Calculated properties

When the tantalum germanide Ta7Ge (#200) is calculated with MS-PBEl, the average DOS within approximately ±0.2 eV of the Fermi level is 0.763 states/eV per atom.
We ran PBEsol on Ti5Au (C2/m) and found that its average DOS within approximately ±0.2 eV of the Fermi level is 1.658 states/eV per atom.
We ran r2SCAN on ClHOSr (#186) and found that its V/N is 18.6 Å³/atom.
We ran PBEsol on the tantalum niobium tungsten carbide Ta3NbW2C3 (#156) (P3m1 order with 12% unlike pairs) and found that its V/N is 13.2 Å³/atom.